Computed values

Q: What does PBEsol give for the antipolar Pbca phase of Hf0.5Zr0.5O2 with La substituted on 6.25% of the cation sites and 1.56% of the O sites vacant for charge compensation (epitaxial constraint: polar phase (111), biaxial strain +3%, orientation of lowest energy for this phase, 1 SQS, Hf15Zr15La2O63) (remark: not checked against measurements)?
A: The smallest pseudocubic lattice constant is 5.132 Å, the middle pseudocubic lattice parameter is 5.138 Å and the longest pseudocubic axis is 5.312 Å.

Task: estimate the LDA result for antipolar orthorhombic (Pbca) ZrO2 with Nb on 12.5% of the cation sites and N on 6.25% of the anion sites (stress-free, one quasi-random Zr28Nb4O60N4 cell) (remark: not checked against measurements).
Answer: smallest pseudocubic lattice constant 4.966 Å, middle pseudocubic lattice parameter 5.022 Å and longest pseudocubic axis 5.195 Å

Task: estimate the LDA result for aluminum-doped Hf0.5Zr0.5O2, monoclinic P21/c polymorph, 6.25% cation-site substitution, 1.56% of O sites vacant as compensation (epitaxial constraint: polar phase (111), biaxial strain +3%, orientation of lowest energy for this phase, 1 SQS, Hf15Zr15Al2O63) (remark: not checked against measurements).
Answer: smallest pseudocubic lattice constant 4.924 Å, middle pseudocubic lattice parameter 5.077 Å and longest pseudocubic axis 5.262 Å

Task: estimate the HSE06 result for tetragonal (P42/nmc) HfO2 co-doped with 3.12 at.% Al and 3.12 at.% V (cation basis) (0 GPa, Hf30AlVO64 quasirandom supercell, single configuration) (remark: not checked against measurements; the tetragonal cell is distorted, and is tetragonal only on average).
Answer: smallest pseudocubic lattice constant 5.054 Å, middle pseudocubic lattice parameter 5.057 Å and longest pseudocubic axis 5.197 Å